Calculated properties

r²SCAN run on Ag6GeO4(SO4) in I41/amd finished: magnetic moment = 0.00 μB/atom